Simulation summary

Crystal  Symmetry  Method  Remark  Result
LaSb2FeO6  R3, rhombohedral  PET-OMat-S (machine-learned potential)  doubtful: it relaxed to a cell whose proportions differ from the given one's by over 8%  elastic constant C44 12.76 GPa; Poisson's ratio (Hill average) 0.363; longitudinal speed of sound in a polycrystal 4.126 km/s; transverse speed of sound in a polycrystal 1.915 km/s; elastic Debye temperature 246.9 K
YTaO4  Pbcn  DFT-PBE  -  mean electron mass 1.06 m_e